Simulation summary

CH3CH(CH3)OH* → CH3C(CH3)OH* + H* on Ru(0001) already carrying 4.9 × 10¹⁴ C2H5/cm², supercell area of 1.02 nm² | harmonic transition-state theory on RPBE//rev-vdW-DF2 (remark: the layer has a lower arrangement that the search missed; the search may have missed a lower arrangement of the layer; may be too fast, as any rise to the separated fragments isn't counted; the reactant is unbound in this method, so this means little) | log10 of the forward rate constant in s⁻¹ (200 °C): -4.7 | log10 of the forward rate constant in s⁻¹ (300 °C): -1.7 | log10 of the forward rate constant in s⁻¹ (400 °C): 0.4